## Mg₂Ag₄Si₂SeS₇ (Pm)
r2SCAN meta-GGA results
electron band mass: 0.25 m₀

## CuAlSe₂ (P4₂/m)
r2SCAN meta-GGA results
remark: without LO-TO splitting
highest phonon wavenumber at q = 0 (without LO–TO splitting): 434 cm⁻¹

## Tl₃VO₄ (Imm2), uniaxial strain ε = -0.75% along [100]
r2SCAN meta-GGA results
distance from V to its farthest first-shell neighbor: 1.729 angstrom
average Poisson strain: 0.283 %

## alpha-CuInSe₂
HSE06 hybrid DFT results
calculated direct band gap: 0.760 eV
measured: band gap = 1.02 eV (chalcopyrite, approximate)